First-principles data

When the band of the Ge-H stretch of GeH bonded to three Si (one mode per cell) at the reacting site after the step AsH3(g) → AsH2* + H* (at the two atoms of one dimer (bare Si and bare Ge)) on clean, 2×1-reconstructed (001) face of silicon (in-plane cell area of 2.4 nm²) is calculated with PBEsol (remark: the product may have lower forms), the average interatomic distance in the bonds that stretch is 1.546 Å. When the band of the Si-O stretch of OH bonded to Si (mixed with the motion of the slab's own bonds; the 2nd highest in wavenumber of 3 such; one mode per cell) at the reacting site after the step O-H* + Si(nPr)(OMe)3 → O-Si(nPr)(OMe)2* + MeOH on α-cristobalite SiO2(101) with 4.9 single silanols per nm² (1.6 nm² cell) is calculated with PBEsol (remark: the product may have lower forms), the average interatomic distance in the bonds that stretch is 1.629 Å.